Nb2W2Mo (space group C2/m) was studied in PET-MAD-S 1.6 (machine-learned potential) (remark: without LO-TO splitting), where its highest-frequency Γ mode without LO–TO splitting equals 206 cm-1.
Pb6SSe5 (space group C2/m) was studied in MACE-MPA-0 (machine-learned potential) (remark: without LO-TO splitting), where its highest-frequency Γ mode without LO–TO splitting equals 165 cm-1.